Calculated properties

- Na2O6BrCl (space group Cm): DFT (PBEsol) theoretical density 2.650 g cm⁻³, mean NN distance 1.744 Å, lattice parameter along the a axis 6.218 Å, lattice constant b 5.975 Å, c lattice constant 9.076 Å, interaxial angle β in the conventional cell 107.0 °
- GaScCu2O4 (space group P-3m1): DFT (PBE) lowest optical-branch frequency at the BZ center (negative for an imaginary mode) 52.38 cm⁻¹
- sodium manganese dioxide (NaMnO2) (space group P-1), under an applied pressure of 4.5 GPa: r²SCAN+rVV10 m_e* 1.29 m0
- cubic perovskite SrCoO3 (space group Pm-3m): vdW-DF-C09 ΔE_f -2.17 eV/atom
- SnNi2Hf2 (space group P4/mbm), +0.75% [100] uniaxial strain: PET-MAD-S 1.6 (machine-learned potential) mean atomic volume 16.7 Å^3/atom
- bismuth sulfide (Bi2S3), freestanding sheet, in-plane strain: -1%, biaxial: DFT (PBEsol) calculated E_g (direct) 1.453 eV
- iron palladium (FePd) (space group R-3m): DFT (LDA) density of states within about 0.2 eV of the Fermi energy 0.950 states/eV per atom, mean Fermi speed 3.599 10⁵ m/s, DOS spin polarization near E_F -68.64 %, maximum local spin moment 2.836 Bohr magnetons; vs experimental value: FePd (CuAuI type, P4/mmm): ordered moment = 2.85 μB (for Fe)
- HfMoWTiO8 (space group Pmmm), -1% biaxial strain in the (100) plane: DFT (PBE) distance from molybdenum to the furthest atom in its first coordination sphere 2.051 Å, strain perpendicular to the (100) plane 1.050 %